{"formula": "amorphous SiO2 with 4.1 OH per nm²", "case": "reaction O-H* + Ru(EtCp)2 → O-Ru(EtCp)* + EtCpH (Ru(EtCp)2 = bis(ethylcyclopentadienyl)ruthenium) at a full inhibitor layer of trimethoxy(phenyl)silane (bound by SiPh(OMe)3 + H* → SiC8H11O2* + CH4O; 2.1 per nm²), less one molecule per cell,, 1.45 nm² cell, gas at 10 Pa", "xc": "transition-state theory on HSE06-D3(BJ)//r²SCAN+rVV10", "remark": "not checked against measurements; one patch of a glass that a learned potential made; the reference layer relaxed to a lower form; the slab has a lower form; with estimated vibrations", "log10 of the first-order rate constant for desorption of the gaseous product in s⁻¹ at 250 °C": 3.7}